LDA run on tetragonal Hf0.5Zr0.5O2 (P42/nmc) with cation sites 3.12% occupied by Mg and O sites 1.56% vacant for compensation and 1.56% vacant uncompensated, fully relaxed, single Zr16Hf15MgO62 SQS (remark: the same calculation in r2SCAN+rVV10 missed its lab check) finished: energy relative to the polar o-phase (Pca2_1) = 20.3 meV per formula unit